We ran r²SCAN on a vacancy of Al next to a vacancy of O in alpha-Al2O3 [R-3c] (charge -1) (remark: such values missed their lab check) and found that its initial-state O 1s binding-energy shift from the perfect crystal (one atom 3.0 Å from the defect's centre, the higher in value of 2 sorts there) is -0.09 eV, its initial-state O 1s binding-energy shift from the perfect crystal (one atom 3.2 Å from the defect's centre) is 0.25 eV and its initial-state O 1s binding-energy shift from the perfect crystal (one atom 3.4 Å from the defect's centre) is 0.32 eV.
We ran r²SCAN on a Sn_In-Oᵢ pair in monoclinic GaInO₄Zn [P2/m, no. 10] (Ga and Zn in ordered rows, defect charge +1, In site: In–O 2.15–2.21 Å (×6), and O site: O–Ga 1.94 Å (×1), O–In 2.21–2.23 Å (×3)) (remark: such values missed their lab check) and found that its initial-state O 1s binding-energy shift from the perfect crystal (one atom 3.2 Å from the defect's centre, the lower in value of 2 sorts there) is 0.31 eV, its initial-state O 1s binding-energy shift from the perfect crystal (one atom 3.2 Å from the defect's centre, the higher in value of 2 sorts there) is 0.48 eV, its initial-state O 1s binding-energy shift from the perfect crystal (one atom 3.5 Å from the defect's centre) is 0.76 eV, its initial-state O 1s binding-energy shift from the perfect crystal (one atom 3.7 Å from the defect's centre, the lower in value of 2 sorts there) is 0.16 eV, its initial-state O 1s binding-energy shift from the perfect crystal (one atom 3.7 Å from the defect's centre, the higher in value of 2 sorts there) is 0.25 eV and its initial-state O 1s binding-energy shift from the perfect crystal (one atom 4.1 Å from the defect's centre) is 0.19 eV.
When a W_Hf-V_Zr pair in monoclinic HfO₄Zr [Pc, no. 7] (-2 charge state, polar o-phase, Hf and Zr ordered on alternate (001) planes) is calculated with r²SCAN (remark: such values missed their lab check), the initial-state O 1s binding-energy shift from the perfect crystal (one atom 3.1 Å from the defect's centre) is -0.07 eV, the initial-state O 1s binding-energy shift from the perfect crystal (one atom 3.2 Å from the defect's centre) is -0.99 eV, the initial-state O 1s binding-energy shift from the perfect crystal (one atom 3.6 Å from the defect's centre, the lower in value of 2 sorts there) is -0.96 eV, the initial-state O 1s binding-energy shift from the perfect crystal (one atom 3.6 Å from the defect's centre, the higher in value of 2 sorts there) is -0.24 eV, the initial-state O 1s binding-energy shift from the perfect crystal (one atom 3.7 Å from the defect's centre) is -1.10 eV and the initial-state O 1s binding-energy shift from the perfect crystal (one atom 3.8 Å from the defect's centre) is 0.38 eV.
We ran r²SCAN on a F_O-Hᵢ pair in alpha-quartz O₂Si (in the q = 0 charge state) (remark: such values missed their lab check) and found that its initial-state O 1s binding-energy shift from the perfect crystal (one atom 3.7 Å from the defect's centre, the higher in value of 2 sorts there) is -0.10 eV, its initial-state O 1s binding-energy shift from the perfect crystal (one atom 4.0 Å from the defect's centre) is -0.03 eV, its initial-state O 1s binding-energy shift from the perfect crystal (one atom 4.3 Å from the defect's centre) is 0.01 eV, its initial-state O 1s binding-energy shift from the perfect crystal (one atom 4.4 Å from the defect's centre, the lower in value of 2 sorts there) is 0.06 eV and its initial-state O 1s binding-energy shift from the perfect crystal (one atom 4.4 Å from the defect's centre, the higher in value of 2 sorts there) is 0.12 eV.
We ran r²SCAN on a F_O-Hᵢ pair in monoclinic HfO₂ (0 charge state, on the oxygen site with 3 hafnium neighbors between 2.04 and 2.14 Å) (remark: such values missed their lab check) and found that its initial-state O 1s binding-energy shift from the perfect crystal (one atom 2.4 Å from the defect's centre) is 0.21 eV, its initial-state O 1s binding-energy shift from the perfect crystal (one atom 2.6 Å from the defect's centre) is 0.03 eV, its initial-state O 1s binding-energy shift from the perfect crystal (one atom 2.7 Å from the defect's centre) is 0.12 eV, its initial-state O 1s binding-energy shift from the perfect crystal (one atom 2.9 Å from the defect's centre, the lower in value of 2 sorts there) is -0.24 eV, its initial-state O 1s binding-energy shift from the perfect crystal (one atom 2.9 Å from the defect's centre, the higher in value of 2 sorts there) is -0.04 eV and its initial-state O 1s binding-energy shift from the perfect crystal (one atom 3.0 Å from the defect's centre) is 0.13 eV.
When a C_O-Cl_O pair in β-Ga₂O₃ (defect charge -1, O sites with CN = 4 (host O–Ga 1.87–2.07 Å) and CN = 3 (host O–Ga 1.84–1.94 Å)) is calculated with r²SCAN (remark: such values missed their lab check), the initial-state O 1s binding-energy shift from the perfect crystal (mean over 2 atoms 2.5 Å from the defect's centre) is -1.10 eV, the initial-state O 1s binding-energy shift from the perfect crystal (mean over 2 atoms 2.8 Å from the defect's centre) is -0.51 eV, the initial-state O 1s binding-energy shift from the perfect crystal (mean over 2 atoms 3.8 Å from the defect's centre) is -0.40 eV, the initial-state O 1s binding-energy shift from the perfect crystal (mean over 2 atoms 3.9 Å from the defect's centre) is -0.58 eV and the initial-state O 1s binding-energy shift from the perfect crystal (one atom 4.4 Å from the defect's centre) is -0.07 eV.
When a F_O-V_O pair in baddeleyite (O₂Zr) (defect charge -1, O sites with CN = 4 (host O–Zr 2.15–2.27 Å) and CN = 3 (host O–Zr 2.05–2.16 Å)) is calculated with r²SCAN (remark: such values missed their lab check), the initial-state O 1s binding-energy shift from the perfect crystal (one atom 2.0 Å from the defect's centre) is -0.01 eV, the initial-state O 1s binding-energy shift from the perfect crystal (one atom 2.1 Å from the defect's centre) is -0.09 eV, the initial-state O 1s binding-energy shift from the perfect crystal (one atom 2.9 Å from the defect's centre) is -0.12 eV, the initial-state O 1s binding-energy shift from the perfect crystal (one atom 3.0 Å from the defect's centre) is -0.31 eV, the initial-state O 1s binding-energy shift from the perfect crystal (one atom 3.2 Å from the defect's centre) is -0.14 eV and the initial-state O 1s binding-energy shift from the perfect crystal (one atom 3.3 Å from the defect's centre) is -0.03 eV.